Simulation summary

OH-terminated α-cristobalite SiO₂(101) with 4.9 single Si-OH groups per nm², band of the Si-O stretch of O bonded to La and Si (one mode per cell) at the reacting site after the step La-O-H* + HfCl4 → La-O-HfCl3* + HCl (earlier: LaCp3 binds at O-H and loses Cp as CpH, then H2O replaces the grafted group's Cp with OH, releasing CpH (twice)), 1.6 nm² surface cell; r2SCAN+rVV10 (remark: not checked against measurements; the product may have lower forms); integrated IR absorption intensity per cell, polarised along the surface normal: 39 km/mol
bare Si(001)-2×1, band of the antisymmetric C-H stretch of CH3 bonded to Ge (2 modes per cell) at the reacting site after the step GeH3CH3(g) → GeH2CH3* + H* (at the two atoms of one dimer (bare Si and bare Si)), 2.4 nm² surface cell; DFT-PBEsol (remark: not checked against measurements; the product may have lower forms); integrated IR absorption intensity per cell, polarised along the surface normal: 1.2 km/mol
amorphous Si3N4 with 4.3 NH2 and 4.3 NH per nm², band of the antisymmetric N-H stretch of NH2 bonded to Si (the higher in wavenumber of 2 such; one mode per cell) at the reacting site before the step N-H* + SiMe3(NMe2) → N-SiMe3* + HNMe2, 1.2 nm² cell; DFT-PBEsol (remark: not checked against measurements; one small patch, and a learned potential made the glass; rough, from few k-points); total in-plane IR intensity per cell (both components added): 73 km/mol
a-InGaZnO₄ terminated by OH at an areal density of 6.9 nm⁻², band of the bend of OH bonded to two Zn (mixed with the bend of OH bonded to Ga; the higher in wavenumber of 2 such; one mode per cell) at the reacting site before the step O-H* + O-SiH2(NEt2)* → (O)2SiH2* + HNEt2 (earlier: SiH2(NEt2)2 binds at O-H and loses NEt2 as HNEt2), 1.2 nm² surface cell; r2SCAN+rVV10 (remark: not checked against measurements; one small patch, and a learned potential made the glass); integrated IR absorption intensity per cell, polarised along the surface normal: 4.4 km/mol